Task: estimate the optB88-vdW result for a neutral S vacancy (site 1 of 3) in Ti2ZrS6 [P-3m1] (36-atom cell) (remark: doubtful: the moment doesn't fit the electron count, so bands are partly filled on this k-mesh).
Answer: calculated E_gap (HOMO-LUMO) 0.000 eV

Task: estimate the DFT-PBE result for a Te substitutional on Se (Te_Se) in HfSn2S5Se [P3m1] (substituted fraction x = 1/4).
Answer: calculated E_gap (HOMO-LUMO) 0.167 eV

Q: What does DFT (LDA) give for an As substitutional on S (As_S) in Pb2SSe [P4/mmm] (25% As doping)?
A: The calculated E_gap (HOMO-LUMO) is 0.000 eV.

Task: estimate the DFT-PBEsol result for a Bi substitutional on S (Bi_S) (site 3 of 3) in Hf2TiS3Se3 [P3m1] (substituted fraction x = 1/12) (remark: doubtful: the moment doesn't fit the electron count, so bands are partly filled on this k-mesh).
Answer: calculated E_gap (HOMO-LUMO) 0.000 eV

Q: What does PBE+D3 give for In4TeSe2S [P3m1]?
A: The calculated E_gap (HOMO-LUMO) is 0.162 eV.

Task: estimate the DFT-PBEsol result for a N substitutional on Se (N_Se) in Cd2SeTe [R3m] (14.3% N doping).
Answer: calculated E_gap (HOMO-LUMO) 0.000 eV

Task: estimate the rSCAN result for TiSn2Se6 [P-3m1].
Answer: calculated E_gap (HOMO-LUMO) 0.179 eV

Q: What does HSE03 give for a neutral Se interstitial (Se_i) in Sn2S3Se [P-1] (24-atom host supercell)?
A: The calculated E_gap (HOMO-LUMO) is 0.117 eV.